an As vacancy near the As-terminated GaAs(001)/Al2O3 interface (6.5 Å into the GaAs from interface 1, the upper As-terminated (001) face of GaAs against Al2O3, at a site bonded to 4 Ga) was studied in hybrid DFT (HSE06) (remark: one site in one model; a metastable level; the defect moves or rebonds away from this site; not converged with the cell's size; this method missed its lab check; includes rebonding), where its defect transition level above the valence band of GaAs for charge -2 → -1, without lattice relaxation after the transition equals 0.26 eV, its reorganization energy in the final charge state, q = -2 → -1 equals 0.82 eV and its ΔQ (-1/-2) equals 12.3 amu^½ Å.